At the mBEEF level, Y4GeBiSe2 (space group P2/m) shows a density of states within about 0.4 eV of the Fermi level of 0.270 states/eV per atom.
According to PBEsol, Zr2TiSi2 (space group P4/mbm) has a density of states within about 0.4 eV of the Fermi level of 0.844 states/eV per atom and an energy of mixing from Ti3Si2 and Zr3Si2 in the P4/mbm structure of -1.483 meV/atom.
According to HSE06, a film, in (100) orientation, of K2CdGeSe4 (about 8 Å thick (on the ordered crystal's own axes), with S for the outermost Se) has a calculated band gap of 2.7 eV.
At the PET-MAD-S 1.6 (machine-learned potential) level, SrMg4Ag2 (space group P4_2/mnm) shows an elastic constant C44 of 29.88 GPa, a Poisson's ratio (Hill average) of 0.287, a longitudinal speed of sound in a polycrystal of 4.217 km/s, a transverse speed of sound in a polycrystal of 2.305 km/s and an elastic Debye temperature of 266.4 K.